Calculated properties

| compound | space group | system | functional | remark | result |
|---|---|---|---|---|---|
| glassy MgSiO3 | - | one H2O molecule, solute at rest in its lowest-energy site in one amorphous cell, centred 2.4 Å from the nearest atom of the solute-free host, minimum solute–host separation r(H–O) = 1.79 Å | r2SCAN+rVV10 | a learned potential made the glass; for the intact gas, which may also react with the glass | largest harmonic wavenumber of the guest species with the host immobilized 3630 cm⁻¹; rigid-host harmonic frequency ω of guest mode 2 (in descending order of frequency) 3330 cm⁻¹; harmonic wavenumber ν̃ of the 3rd highest guest mode in a rigid glass matrix 1640 cm⁻¹; 4th highest harmonic normal-mode frequency of the gas species with the glass network fixed 890 cm⁻¹; 5th highest harmonic normal-mode frequency of the gas species with the glass network fixed 730 cm⁻¹; 6th highest harmonic normal-mode frequency of the gas species with the glass network fixed 570 cm⁻¹ |
| α-AlF3(11-20) | - | reaction Al(NMe2)* + F* + Ga(NMe2)3(g) → Al(NMe2)2* + GaF(NMe2)2(g) at a top Al atom (originally bonded to 5 F), 1.39 nm² cell | ωB97M-V//r2SCAN+rVV10 | not checked against measurements; a state may be metastable | ligand-uptake reaction energy 0.19 eV |
| diamond (C) | - | defect pair of O on a lattice site and N on a lattice site, charge 0, spin 1/2, about Cs symmetry, nucleus: C with 4 C at 1.49 to 1.55 Å, 1.49 Å from the atom with the most spin | DD-PBE0 on HSE06 geometries | - | ¹³C Fermi contact term a -20.9 MHz; dipolar ¹³C hyperfine coupling constant T (A∥ = a_iso + 2T) 0.95 MHz; N↑ − N↓ in the atom's Voronoi cell -0.005 electrons |
| β-Si3N4(0001) functionalized with NH2 at 6.0/nm² and NH at 6.0/nm² | - | band of the Hf-N stretch of NH bonded to Hf and N (mixed with the rock of NH2 bonded to Hf and Si; one mode per cell) at the reacting site after the step N-HfCl3* + N2H4 → N-HfCl2(NHNH2)* + HCl (earlier: HfCl4 binds at N-H and loses Cl as HCl), cell area 1.5 nm² | rev-vdW-DF2 | the product may have lower forms | bond length averaged over the stretching bonds 2.154 Å |
| zircon-type HfSiO4 | - | defect pair of a La atom occupying a Hf lattice site and a F atom occupying an O lattice site, charge 0, Cs symmetry, local vibrational mode: the only one, mainly a stretch of Si-F, in a phonon gap | DFT (r2SCAN) | its lab check passed, but had no case like this | harmonic frequency ω 784 cm⁻¹; harmonic frequency with one ²⁸Si atom 1.64 Å from the defect's F replaced by ³⁰Si 776 cm⁻¹ |
| x = 1.5 composition of a-SiOₓ modeled by Si44O66 | - | reaction Si-Si + H2 → Si-H + H-Si of one molecule with one Si-Si bond, at one 2.34 Å bond picked as typical, with the attacked Si bonded to 2 O and 2 Si, and the leaving Si to 4 Si at angles of 96°, 97° and 104° to the bond, with the molecule beside it, before it reacts | r2SCAN+rVV10 | the glass is a bond-switching model | distance between the attacked and leaving Si atoms 2.34 Å; Si···H separation of the attacked centre and the guest molecule's attacking atom 3.22 Å; attacking hydrogen–transferred hydrogen separation 0.75 Å; interatomic distance between the departing Si and the migrating H 2.80 Å |
| Hf1 O4 Zr1 | Pc, no. 7 | defect pair of a Sr atom occupying a Hf lattice site and a La atom occupying a Zr lattice site, polar orthorhombic phase, Hf and Zr in alternate (001) planes, charge 0, spin 1/2, about C1 symmetry, nucleus: Sr with 8 O at 2.31 to 3.11 Å, part of the defect, 5.73 Å from the atom with the most spin | r2SCAN on HSE06 geometries | the defect's images may have set the spin's place; the isotropic part lacks core polarization | isotropic hyperfine interaction constant A_iso for ⁸⁷Sr 0.07 MHz; b(⁸⁷Sr) (hyperfine convention A∥ = a + 2b) -0.03 MHz |
| oxidation of the Si-Si bond in the SiF3-SiF3 cluster (a model for silicon) by H2O2 in aqueous medium | - | with 3 extra water molecules treated explicitly, 1 mol L⁻¹ etchant, oxidation via a multistep mechanism | LC-ωPBE-D3(BJ)/SMD//B3LYP-D4 | this method missed its lab check | Gibbs energy of the hydrogen-transfer transition state TS5 referenced to infinitely separated reactants at 25 °C 3.1 kJ/mol; ΔG(INT5, adduct) at 25 °C relative to separated reactants -1.5 kJ/mol; INT6 adduct free energy at 25 °C referenced to infinitely separated reactants -0.2 kJ/mol; Gibbs energy of the seventh transition state relative to the separated reactants (2 Si-O bonds form, Si-Si breaks, O-O breaks and H transfer, 25 °C) 33.0 kJ/mol; ΔG(separated reactants → product complex) at 25 °C -588.2 kJ/mol |
| InGaZnO4 | P2/m | Al on Ga's site next to interstitial O, Ga and Zn ordered in rows, charge -2, C1 symmetry, local vibrational mode: the 3rd highest of 3 found about its light atoms | DFT (r2SCAN) | the structure may be metastable in r2SCAN; may lie within the host's longitudinal optical band | squared amplitude of the normalised mass-weighted eigenvector on one O atom at a distance of 1.85 Å from the defect Al 0.37; squared amplitude of the normalised mass-weighted eigenvector on one O atom at a distance of 1.82 Å from the defect Al 0.22; proportion of the vibrational mode's kinetic energy localised on the aluminum of the defect 0.10; squared amplitude of the normalised mass-weighted eigenvector on one O atom at a distance of 1.80 Å from the defect Al 0.07 |
| oxygen vacancy near the a-La2O3/a-SiO2 interface | - | z = 0.3 Å into a-SiO2 (z = 0 at interface 1), bonding neighbors: 2 La, 1 Si | TASK | one site in one model; a metastable level in HSE06; the same calculation in HSE06 missed its lab check | ε(+1/0) − E_VBM, a-La2O3 1.84 eV |
| amorphous In-Zn-O with In:Zn = 1:5 | - | O atom (bonded to 1 In and 3 Zn; 3.00 Å from the defect) at interstitial H (charge -1; as H on metal; nearest metals Zn at 1.6 Å, Zn at 1.6 Å, Zn at 2.6 Å, Zn at 2.7 Å and Zn at 2.9 Å) | HSE06 on r2SCAN geometries | such values missed their lab check; a learned potential made the glass; the structure isn't a minimum in HSE06; usually not the lowest form at this charge; includes a lasting rearrangement of the glass; the sign means little, as η is near 1 | ¹⁷O quadrupolar coupling constant C_Q 0.86 MHz |
| antipolar orthorhombic Pbca Hf0.5Zr0.5O2 | - | epitaxially strained to the (011) plane of the polar phase at +1% biaxial strain, in its own lowest-energy orientation, single Hf16Zr16O64 SQS | r2SCAN+rVV10 | not checked against measurements | film energy relative to the polar orthorhombic phase (Pca2_1) film -11.7 meV per formula unit |